Simulation summary

amorphous InGaZnO_x (In/Ga/Zn molar ratio 3/1/1), O atom (bonded to 2 In and 1 Zn; 1.97 Å from the defect) at interstitial H (charge +1; as a hydroxyl; nearest metals Ga at 2.4 Å, In at 2.6 Å, In at 2.7 Å, Zn at 2.8 Å and In at 3.0 Å) | HSE06 on r²SCAN geometries (remark: such values missed their lab check; a learned potential made the glass; the sign means little, as η is near 1) | oxygen-17 quadrupolar coupling C_Q 4.51 MHz
near-interface Ge dangling bond with two Si and one Ge back-bonds at SiO$_2$ on strain-relaxed Si$_{0.5}$Ge$_{0.5}$(001), 1.4 Å into the Si0.5Ge0.5 from interface 1, total charge 0, reaction: Ge• + H2O → Ge-OH + H | LC-ωPBE (remark: one path at one site in one model; the released atom ends up bonded, not free; not checked against measurements) | initial-state energy, E$_{IS}$, with the lone neutral dangling bond and H$_2$O in the gas phase as the energy zero 0.20 eV | transition-state energy relative to the isolated neutral dangling bond and gas-phase H$_2$O 1.93 eV | formation energy of the final state from the neutral dangling bond and gas-phase H$_2$O 0.91 eV
In$_2$O$_3$(111) (bixbyite, clean surface), Cl atom (bonded to O of the surface) of reacted Cl2 (split into Cl (on O) and Cl (on In)), coverage 0.56 per nm² | r²SCAN on r²SCAN+rVV10 geometries (remark: other products may be lower; less sure, as electrons probably drifted into a level that the hole pulls down) | Bader charge of Cl with the core hole (hole charge included) 0.55 e | extra electrons in the adsorbate's Bader volumes with the core hole relative to the ground state (overestimate of charge transfer) 0.63
gaseous Pd(OH)(hfac), name: (hexafluoroacetylacetonato)(hydroxo)palladium | PBE0-D3(BJ)//ωB97X-D3(BJ) (remark: not checked against measurements) | IE_v 9.17 eV | adiabatic ionization energy (AIE) 8.98 eV | E(neutral) − E(anion) with both at the neutral equilibrium geometry 2.24 eV | adiabatic electron affinity (AEA) 2.74 eV | anion vertical detachment energy 3.42 eV
bulk BaF2 (Fm-3m), etch reaction BaF2(s) + H(Me2amd)(g) → BaF(Me2amd)(g) + HF(g) (Me2amd = N,N'-dimethylacetamidinate) | r²SCAN+rVV10 | overall reaction energy per atom removed 4.68 eV
amorphous phase of Y$_2$Si$_2$O$_7$, reaction Si-O + NH3 → Si-NH2 + H-O of one molecule with one Si-O bond, at one 1.64 Å bond picked as typical, with the attacked Si bonded to 4 O, and the leaving O to 1 Si and 2 Y at angles of 121° and 128° to the bond | rev-vdW-DF2 on r²SCAN+rVV10 geometries (remark: the same calculation in r2SCAN+rVV10 missed its lab check on reaction energies; a learned potential made the glass; other bonds change too; the search is unsure in glasses with a metal) | ΔE$_{rxn}$ (vs. free molecule + empty glass, negative = favourable) 1.42 eV
a single Cl adatom on Pt(100) | r²SCAN+rVV10 | minimum adatom–Pt distance at the TS of the lowest-barrier hop 2.37 Å | vertical distance above the clean surface's outermost atom at the saddle of the minimum-barrier hop 1.67 Å | q$_{Bader}$(TS), lowest-barrier hop -0.33 e | unsigned Hirshfeld spin moment of the adatom in the transition state for the easiest hop 0.00 Bohr magnetons
bare Mo(110), O atom (bonded to C and Ti) of intact adsorbed Ti(OiPr)4, coverage 0.65 per nm² | r²SCAN ΔSCF on r²SCAN+rVV10 geometries (remark: not checked against measurements) | initial-state part of the O 1s shift (relative to O bonded to C and Ti in gaseous Ti(OiPr)4, after adding the adsorbate-free surface's work function) 1.84 eV
TaH2Cp2 adsorbed on N-terminated ε-TaN(10-11) | rev-vdW-DF2 (remark: an adsorbate's ring lies on the surface, and has nearly left its metal) | longest intra-adsorbate C-C bond length 1.55 Å
wurtzite gallium(III) nitride (P6$_3$mc, No. 186), Sc incorporated on the Ga sublattice complexed with a Ga vacancy defect, charge 0, spin 3/2, about Cs symmetry, nucleus: Ga with 4 N at 1.92 to 1.94 Å, 3.9 Å from the atom with the most spin, mean of 2 alike | PBEsol on HSE06 geometries | ⁶⁹Ga nuclear quadrupole coupling eQV_zz/h 10.6 MHz | net unpaired spin inside the atomic Voronoi polyhedron -0.001 electrons
amorphous gallium zinc oxide with an atomic Ga:Zn ratio of 1:5, O atom (bonded to 1 Ga and 2 Zn at 1.85 to 1.98 Å), defect-free, quenched sample 6 | r2SCAN (remark: such values missed their lab check; a learned potential made the glass) | oxygen-17 quadrupolar coupling C_Q 4.15 MHz | electric field gradient asymmetry parameter 0.12
the aqueous reaction NH2OH + GeH(OH)2(SiH3) → GeH(OH)2(ONH2) + SiH4, undissociated molecules at 1 mol/L in pure water, no explicit solvent | DLPNO-CCSD(T)/CBS//B3LYP-D4 plus ωB97M-V/SMD solvation (remark: checked against only a few measurements) | reaction free energy at 25 °C -27.5 kJ mol⁻¹
α-cristobalite SiO$_2$ (101) with a trimethylsiloxy grafting density of 2.4 nm⁻² and a surface OH density of 2.4 nm⁻², C atom (in a molecule with no bond to the surface; bonded to O and 2 C; one of 2 alike) of intact adsorbed 2,2,6,6-tetramethyl-3,5-heptanedione (enol), coverage 0.61 per nm² | PBEsol ΔSCF on r²SCAN+rVV10 geometries (remark: its lab check passed, but had no case like this; one of several forms of this termination) | C 1s core ionization energy (relative to the vacuum level of the surface with no adsorbate, calibrated using one experimental peak) 292.14 eV
planar-constrained hexagonal h-BeO with 33.3% of the cations replaced by Zn, stress-free, one quasi-random Be32Zn16O48 cell | r²SCAN+rVV10 | volume/cation 17.95 Å³ | ratio of lattice constants c/a 1.702
amorphous In-Ga-Zn oxide (In:Ga:Zn = 5:1:6), O atom (bonded to 3 In and 2 Zn; to 3 In and 1 Zn without the defect; 2.42 Å from the defect) at an O vacancy with one H 2.7 Å away (charge -1; as H on metal; the missing O was bonded to 1 In and 3 Zn; the metals nearest to the vacant site are Zn at 1.6 Å, Zn at 1.8 Å, In at 2.0 Å, Zn at 2.2 Å and Zn at 3.1 Å) | LAK on r²SCAN geometries (remark: such values missed their lab check; a learned potential made the glass; it may ionize in a larger cell; metals trap two of the electrons, and in HSE06 such forms are almost never as stable as charge +1) | oxygen-17 quadrupolar coupling C_Q -1.57 MHz
monoclinic zirconium dioxide, N at an interstitial site, net spin 1 μB at charge 0 and 0 μB at charge -1, in a metastable form at charge 0 | r2SCAN (remark: one charge is never the lowest (negative U); such energies were too low in their lab check) | E$_{em}$ for electron capture at q = 0 (vertical, if radiative) 0.98 eV | E$_{abs}$ for electron photoemission to the conduction band from q = -1 (vertical) 3.69 eV